ordered CaTe0.75S0.25 (space group P2/c, monoclinic) by r2SCAN+rVV10 => DOS effective mass m_d* of the conduction band 0.89 m0, conduction-band effective DOS at 300 K 2.1e+19 cm⁻³, spacing of the two lowest CBs 0.00 eV, effective mass of a hole (m*_h) 0.56 m0, m_dh* 0.58 m0, effective density of states in the valence band at 300 K 1.1e+19 cm⁻³
C12H12N4O2S (space group P-1, triclinic) by r2SCAN+rVV10 => distance to the convex hull 294 meV atom⁻¹, cohesive energy 4.86 eV atom⁻¹, ρ_calc 1.59 g/cm3
LiSi (space group I4_1/a, tetragonal) by r2SCAN meta-GGA (remark: metallic, and in good metals electrons carry most of the heat) => bulk-to-shear modulus ratio 1.37, longitudinal wave speed c_L 7.67 km/s, speed of sound (transverse waves) 4.66 km/s, average sound velocity 5.15 km/s, Debye temperature 614 K, κ_min 1.5 W m⁻¹ K⁻¹
MgIn2Ga6 (space group P6/mmm) by r2SCAN meta-GGA => mean Bader effective charge Q_B of Mg 1.49 e, mean Bader effective charge Q_B of In 0.12 e, mean Bader effective charge Q_B of Ga -0.28 e
Ba2Pu3O8 (space group C2/m) by r2SCAN meta-GGA => saturation magnetic polarisation J_s 0.57 T
Bi2Pd6Te (space group Immm, orthorhombic) by r2SCAN meta-GGA => cell volume per atom 19.6 Å3/atom
CuS2O8 (space group C2/m, monoclinic) by r2SCAN+rVV10 => unsigned quadrupole coupling constant (QCC) of S 6.81 MHz, position of the highest-frequency peak in the sulfur NQR spectrum 3.64 MHz
Co2MgLa8 (space group C2/m, monoclinic) by r2SCAN meta-GGA => local magnetic moment on Co 0.17 μB